Computed values

r2SCAN gives the polar Pca2₁ phase of Hf₀.₅Zr₀.₅O₂ with 6.25 cat.% La and H on 3.12% of anion sites (mechanically free, single Hf₁₅Zr₁₅La₂O₆₂H₂ SQS, monodomain, long axis as 1, polarization as 3, sign of P taken from the fluorite reference) (remark: not checked against measurements) a piezoelectric constant e33 of -1.41 C/m², a piezoelectric constant e31 of -1.88 C/m², a piezoelectric constant e32 of -1.61 C/m², a piezoelectric constant e15 of -0.32 C/m² and a piezoelectric constant e24 of 0.59 C/m².
PBEsol gives polar orthorhombic (Pca21) ZrO2 with Nd on 6.25% of the cation sites and compensating vacancies on 1.56% of the O sites ((111) film at +2% biaxial strain, one quasi-random Zr30Nd2O63 cell, single domain, axis 1 the long one and 3 along the polarization as counted from fluorite) (remark: not checked against measurements) a piezoelectric constant e33 of -1.71 C/m², a piezoelectric constant e31 of -2.43 C/m², a piezoelectric constant e32 of -2.28 C/m², a piezoelectric constant e15 of -0.39 C/m² and a piezoelectric constant e24 of 0.79 C/m².
r2SCAN+rVV10 gives the polar Pca2₁ phase of Hf₀.₅Zr₀.₅O₂ with 3.12 cat.% Al and H on 1.56% of anion sites (mechanically free, single Zr₁₆Hf₁₅AlO₆₃H SQS, monodomain, long axis as 1, polarization as 3, sign of P taken from the fluorite reference) (remark: not checked against measurements) a piezoelectric constant e33 of -1.65 C/m², a piezoelectric constant e31 of -1.65 C/m², a piezoelectric constant e32 of -1.66 C/m², a piezoelectric constant e15 of -0.26 C/m² and a piezoelectric constant e24 of 0.68 C/m².
r2SCAN+rVV10 gives wurtzite GaN with Ca on 8.33% of the cation sites and Ti on 8.33% of the cation sites ((0001) film at 0% biaxial strain, one quasi-random Ga40Ca4Ti4N48 cell, single domain) (remark: not checked against measurements) a piezoelectric constant e33 of 1.14 C/m², a piezoelectric constant e31 of -0.35 C/m², a piezoelectric constant e15 of -0.30 C/m² and an effective thin-film piezoelectric coefficient e31,f of -0.75 C/m².
HSE06 predicts that wurtzite ZnO doped with 33.3% Mn on the cation sites (unstressed single-domain crystal, disorder represented by a single Zn₃₂Mn₁₆O₄₈ quasirandom cell) (remark: not checked against measurements; an electronic state is unsure) has a piezoelectric constant e33 of 1.20 C/m², a piezoelectric constant e31 of -0.56 C/m², a piezoelectric constant e15 of -0.42 C/m² and an effective thin-film piezoelectric coefficient e31,f of -1.22 C/m².
r2SCAN predicts that polar orthorhombic (Pca21) Hf0.5Zr0.5O2 with Sr on 6.25% of the cation sites and compensating vacancies on 3.12% of the O sites ((001) film at +2% biaxial strain, one quasi-random Hf15Zr15Sr2O62 cell, single domain, axis 1 the long one and 3 along the polarization as counted from fluorite) (remark: not checked against measurements) has a piezoelectric constant e33 of -1.97 C/m², a piezoelectric constant e31 of -3.06 C/m², a piezoelectric constant e32 of -2.33 C/m², a piezoelectric constant e15 of -0.83 C/m² and a piezoelectric constant e24 of 0.23 C/m².
LDA gives polar orthorhombic (Pca21) ZrO₂ with Sc on 12.5% of the cation sites and compensating vacancies on 3.12% of the O sites (biaxially strained (0%) (001) film, one Zr₂₈Sc₄O₆₂ special quasi-random supercell, monodomain state, direction 1 the long axis and direction 3 the polar axis, with P measured from fluorite) (remark: not checked against measurements; the polar phase is strongly distorted; functionals disagree widely) a piezoelectric constant e33 of 0.59 C/m².
PBEsol gives polar orthorhombic (Pca21) HfO₂ with Se on 6.25% of the anion sites (zero external stress, Hf₃₂O₆₀Se₄ periodic cell, one domain, index 1 for the long axis and 3 for the polar axis, pointing along P relative to fluorite) (remark: not checked against measurements) a piezoelectric constant e33 of -1.51 C/m², a piezoelectric constant e31 of -1.05 C/m², a piezoelectric constant e32 of -0.53 C/m², a piezoelectric constant e15 of -0.09 C/m² and a piezoelectric constant e24 of 0.45 C/m².